Calculated properties

According to HSE06 hybrid DFT, a (001)-oriented surface of monoclinic Mg(NH3)(H5BN)2 (magnesium amidoborane monoammoniate) (P21/c) (N (out of NH) termination above half a layer of H, H (out of NH) and HB, from the bulk band edges) has an E_vac − E_VBM of 7.87 eV.

At the r2SCAN meta-GGA level, the (103) surface of La2Mn2O3Se2 (I4/mmm) (ending in MnO over Se, from the bulk band edges) shows an E_vac − E_VBM of 3.92 eV.

At the HSE06 hybrid DFT level, hexagonal KZnSb(0001) (P63/mmc) (half a layer of K termination above ZnSb, from the bulk band edges) (remark: The ionisation energy lies outside the usual range, so it may be wrong) shows an E_vac − E_VBM of 1.63 eV.

According to HSE06 hybrid DFT, rhombohedral Ba2CdB6O12(0001) (R-3) (Ba termination above 3 O, from the bulk band edges) has an E_vac − E_VBM of 6.35 eV.

According to HSE06 hybrid DFT, a (210)-oriented surface of cubic TmN (thulium mononitride) (Fm-3m) (TmN termination above TmN, from the bulk band edges) (remark: 4f levels left out) has an E_vac − E_VBM of 3.82 eV.

At the r2SCAN+rVV10 level, pyrite-type magnesium ditelluride(210) (half a layer of Te termination above half a layer of Mg, half a layer of Te and Te, from the bulk band edges) shows an E_vac − E_VBM of 5.35 eV.

At the r2SCAN meta-GGA level, orthorhombic HgBeS2(010) (Pna21) (S termination above HgBe, from the bulk band edges) shows an E_vac − E_VBM of 6.17 eV.

According to r2SCAN meta-GGA, tetragonal Ba2LaCu2TaO8(103) (P4/mmm) (half a layer of O termination above O, from the bulk band edges) has an E_vac − E_VBM of 5.30 eV.

According to HSE06 hybrid DFT, monoclinic Ba3Ga3N5(100) (C2/c) (Ba termination above Ba and 2 N, from the bulk band edges) has an E_vac − E_VBM of 2.45 eV.

At the HSE06 hybrid DFT level, a (11-1)-oriented surface of monoclinic Ag3VO4 (silver orthovanadate) (C2/c) (half a layer of Ag termination above O, from the bulk band edges) shows an E_vac − E_VBM of 6.23 eV.

According to HSE06 hybrid DFT, rhombohedral Zn5TeSe4(01-120) (R3m) (Zn5TeSe4 termination above Zn5TeSe4, from the bulk band edges) has an E_vac − E_VBM of 5.40 eV.

At the r2SCAN meta-GGA level, orthorhombic TcP3(011) (Pnma) (P termination above TcP2, from the bulk band edges) shows an E_vac − E_VBM of 4.89 eV.

According to r2SCAN+U, monoclinic FeP3O11(10-1) (C2/c) (O termination above O, from the bulk band edges) has an E_vac − E_VBM of 9.60 eV.

At the HSE06 hybrid DFT level, the (110) surface of MnAl2O4 spinel (Fd-3m) (ending in half a plane of Al over O, from the bulk band edges) shows an E_vac − E_VBM of 6.35 eV.

At the r2SCAN meta-GGA level, double perovskite Sr2NdBiO6(11-3) (3 O termination above O, from the bulk band edges) (remark: 4f levels left out) shows an E_vac − E_VBM of 6.30 eV.

At the HSE06 hybrid DFT level, monoclinic Tl2HfSe3(10-1) (P21/m) (Tl termination above Se, from the bulk band edges) shows an E_vac − E_VBM of 4.51 eV.

At the r2SCAN meta-GGA level, the (110) surface of MgV2O6 (C2/c) (ending in O (out of VO) over V (out of VO) and O, from the bulk band edges) shows an E_vac − E_VBM of 9.15 eV.

According to HSE06 hybrid DFT, triclinic CaCrP2O7(101) (P-1) (2 O termination above Cr, from the bulk band edges) has an E_vac − E_VBM of 6.29 eV.

According to HSE06 hybrid DFT, triclinic Te2O3F2(01-1) (P-1) (O termination above TeF, from the bulk band edges) has an E_vac − E_VBM of 7.57 eV.

According to HSE06 hybrid DFT, tetragonal KInTe2(110) (I4/mcm) (half a layer of K termination above Te, from the bulk band edges) has an E_vac − E_VBM of 3.80 eV.

According to r2SCAN+U, rhombohedral Na2Mn3Cl8(10-11) (R-3m) (Cl termination above Cl and 2 Mn, from the bulk band edges) has an E_vac − E_VBM of 7.13 eV.

According to r2SCAN meta-GGA, monoclinic MgZn7O8(021) (Cm) (Zn4O4 termination above MgZn3O4, from the bulk band edges) has an E_vac − E_VBM of 6.26 eV.

According to HSE06 hybrid DFT, monoclinic LaY3Se6(001) (P21/m) (Se termination above YSe, from the bulk band edges) has an E_vac − E_VBM of 5.21 eV.

At the r2SCAN meta-GGA level, orthorhombic SrAg2TiS4(001) (I222) (Ag termination above 2 S, from the bulk band edges) shows an E_vac − E_VBM of 4.81 eV.

At the r2SCAN+rVV10 level, orthorhombic Ca2YGaTe5(100) (Cmc21) (Ca2YGaTe5 termination above Ca2YGaTe5, from the bulk band edges) shows an E_vac − E_VBM of 5.20 eV.

According to HSE06 hybrid DFT, the (10-10) surface of Zn2Mo3O8 (P63mc) (ending in 2 O over Zn2O2, from the bulk band edges) has an E_vac − E_VBM of 7.00 eV. Experimentally, Zn2Mo3O8 (P63mc) has an ionisation energy of 6.3 eV (polycrystalline film, unintentionally n-type).

At the HSE06 hybrid DFT level, monoclinic AgFe(SO4)2(101) (C2/m) (O termination above O and 2 O, from the bulk band edges) shows an E_vac − E_VBM of 8.38 eV.

According to r2SCAN meta-GGA, the (11-20) surface of BaSr2Y6O12 (P-6) (ending in half a plane of BaSr2 over 2 O and O, from the bulk band edges) has an E_vac − E_VBM of 3.77 eV.

According to HSE06 hybrid DFT, tetragonal AgMg2InSe4(101) (I-42m) (half a layer of Ag termination above Se, from the bulk band edges) has an E_vac − E_VBM of 6.37 eV.

At the HSE06 hybrid DFT level, a (10-1)-oriented surface of monoclinic LiNb3O8 (lithium triniobate) (P21/c) (4 O termination above Nb, from the bulk band edges) shows an E_vac − E_VBM of 9.10 eV.

According to HSE06 hybrid DFT, rhombohedral NaSr3SbO6(10-11) (R-3c) (half a layer of NaSr termination above O, from the bulk band edges) has an E_vac − E_VBM of 5.28 eV.

At the HSE06 hybrid DFT level, monoclinic CuBeGaSe3(010) (Cm) (CuBeGaSe3 termination above CuBeGaSe3, from the bulk band edges) shows an E_vac − E_VBM of 5.38 eV.